Computed values

* TaCo2Al in Fm-3m, Cd substituting for Al, 1 in 8: hybrid DFT (HSE06) (remark: doubtful) spin polarization near the Fermi level 5.55 %
* Ag2MnAlS4 in I-4, neutral Ag vacancy (site 1 of 2), 32-atom cell: r2SCAN+rVV10 spin polarization near the Fermi level 90.96 %, total spin moment per cell 15 μ_B, max. atomic spin moment m_s 4.024 μ_B
* TiZnIn2 in P4/mmm, Mn substituting for Ti, 25% Mn: hybrid DFT (HSE06) spin polarization near the Fermi level 8.81 %, total spin moment per cell 5.111 μ_B, max. atomic spin moment m_s 4.301 μ_B
* AgCrTe2(11-20) in R-3m, 3.9 Å thick: DFT (r2SCAN) spin polarization near the Fermi level 100 %, max. atomic spin moment m_s 3.430 μ_B